1. Mn$_{3}$FeIr$_{2}$ (Amm2): DFT (r2SCAN) volume 13.5 Å³ per atom
2. ScVAsSe2 (P2/m): r2SCAN+rVV10 volume 21.1 Å³ per atom
3. Fe3Cu5 (P4/mmm): DFT (r2SCAN) volume 11.7 Å³ per atom
4. Ni$_{2}$N$_{3}$O$_{3}$F$_{7}$ (Cm): r2SCAN+rVV10 volume 11.1 Å³ per atom
5. MgIrAs$_{2}$Se$_{6}$ (Pca2$_{1}$): r2SCAN+rVV10 volume 21.3 Å³ per atom
6. In3Ge2 (P-3): DFT (r2SCAN) volume 25.2 Å³ per atom
7. NiHfTe4 (P-3m1): r2SCAN+rVV10 volume 26.5 Å³ per atom
8. Ir$_{2}$Sb$_{3}$O$_{8}$ (Cc), NSP calculation: r2SCAN+rVV10 volume 12.0 Å³ per atom